Within RPBE, Sc substituting for Al at the coincidence interface of Al3Sc(111) with Si-terminated 3C-SiC(111) (one antisite atom per 1.16 nm², matched at 4:13 surface cells, rotated by 13.9°, SiC strained by 4.1% and 4.1%) (remark: the same calculation in r2SCAN missed its lab check; an idealized interface, with no sites tried inside the SiC; the conductor would break within itself first; includes a transfer of charge that parted faces wouldn't have) is found to have an antisite-induced change in W_sep per atom, Rice–Wang thermodynamic model, antisite on the SiC fracture surface (negative if embrittling) of 0.56 eV.
Si substituting for W at the tetragonal WSi2(110)/N-terminated TiN(111) coincidence interface (one antisite atom per 0.71 nm², matched at 4:9 surface cells, rotated by 0.2°, TiN strained by 1.2% and 0.4%) was studied in r2SCAN (remark: this method missed its lab check; an idealized interface, with no sites tried inside the TiN), where its antisite-induced change in W_sep per atom, Rice–Wang thermodynamic model, antisite on the WSi2 fracture surface (negative if embrittling) equals -2.16 eV and its ΔW_sep per area (antisite on the WSi2 fracture surface) equals -0.49 J/m².